Relaxed structures from a DFT study of these cases:
- rutile TiO2 with 2 Mg for Ti and 2 O vacancies in 8 formula units; lowest arrangement found, stress-free
- anatase TiO2 with 2 Mg for Ti and 2 O vacancies in 8 formula units; lowest arrangement found, stress-free
- α-PbO2-type TiO2 with 2 Mg for Ti and 2 O vacancies in 8 formula units; lowest arrangement found, stress-free
- brookite TiO2 with 2 Mg for Ti and 2 O vacancies in 8 formula units; lowest arrangement found, stress-free

They can include metastable forms, forms that only their symmetry keeps from distorting, and reference structures, such as a clean host or a free molecule. Many lattices were held, and may come from another functional. Learned potentials proposed many of the starting structures, and made any amorphous part.

A crystal, started in the brookite structure (MgTi3O7), loosely relaxed in PBEsol with the lattice free:
{"group": "P2_1", "cell": {"a": 5.147, "b": 5.297, "c": 10.059, "beta": 101.88}, "sites": [["Mg", "2a", 0.1856, 0.4949, 0.3232], ["O", "2a", 0.0351, 0.1263, 0.9692], ["O", "2a", 0.069, 0.3286, 0.7564], ["O", "2a", 0.177, 0.8368, 0.7484], ["O", "2a", 0.2626, 0.5301, 0.5176], ["O", "2a", 0.3275, 0.1864, 0.2411], ["O", "2a", 0.4444, 0.7162, 0.247], ["O", "2a", 0.4587, 0.8818, 0.0231], ["Ti", "2a", 0.1675, 0.9366, 0.1239], ["Ti", "2a", 0.3287, 0.5353, 0.6889], ["Ti", "2a", 0.3306, 0.08, 0.8715]]}

A crystal, started in the brookite structure (MgTi3O7), relaxed in PBEsol with the lattice free:
{"group": "P-1", "cell": {"a": 5.148, "b": 5.3, "c": 10.176, "alpha": 75.6, "beta": 87.01, "gamma": 89.69}, "sites": [["Mg", "2i", 0.273, 0.3658, 0.8228], ["O", "2i", 0.0509, 0.4389, 0.2543], ["O", "2i", 0.0597, 0.0699, 0.7449], ["O", "2i", 0.1986, 0.3661, 0.5283], ["O", "2i", 0.2479, 0.2603, 0.018], ["O", "2i", 0.3014, 0.8889, 0.4743], ["O", "2i", 0.4284, 0.8204, 0.2525], ["O", "2i", 0.4571, 0.711, 0.7441], ["Ti", "2i", 0.1441, 0.6311, 0.3728], ["Ti", "2i", 0.2334, 0.1717, 0.1893], ["Ti", "2i", 0.3546, 0.0145, 0.6252]]}

A crystal, started in the brookite structure (MgTi3O7), loosely relaxed in r2SCAN+rVV10 with the lattice free:
{"group": "P-1", "cell": {"a": 5.141, "b": 5.292, "c": 10.155, "alpha": 75.66, "beta": 86.98, "gamma": 89.71}, "sites": [["Mg", "2i", 0.2738, 0.367, 0.822], ["O", "2i", 0.0475, 0.4371, 0.2544], ["O", "2i", 0.0604, 0.0708, 0.7457], ["O", "2i", 0.2007, 0.3675, 0.5286], ["O", "2i", 0.2475, 0.2618, 0.0163], ["O", "2i", 0.299, 0.8912, 0.4737], ["O", "2i", 0.4286, 0.8196, 0.2519], ["O", "2i", 0.4595, 0.7099, 0.744], ["Ti", "2i", 0.1448, 0.6299, 0.3724], ["Ti", "2i", 0.2323, 0.1721, 0.1878], ["Ti", "2i", 0.354, 0.0135, 0.6256]]}

A crystal, started in the brookite structure (MgTi3O7), loosely relaxed in LDA with the lattice free:
{"group": "P-1", "cell": {"a": 5.088, "b": 5.233, "c": 10.11, "alpha": 75.82, "beta": 87.17, "gamma": 89.83}, "sites": [["Mg", "2i", 0.2734, 0.3644, 0.823], ["O", "2i", 0.0466, 0.4347, 0.2553], ["O", "2i", 0.0621, 0.0723, 0.7462], ["O", "2i", 0.198, 0.3636, 0.5283], ["O", "2i", 0.2477, 0.2616, 0.0171], ["O", "2i", 0.3016, 0.8871, 0.4736], ["O", "2i", 0.4272, 0.8216, 0.2516], ["O", "2i", 0.4599, 0.7078, 0.7429], ["Ti", "2i", 0.1443, 0.6301, 0.373], ["Ti", "2i", 0.2321, 0.1707, 0.1886], ["Ti", "2i", 0.3541, 0.0131, 0.6257]]}
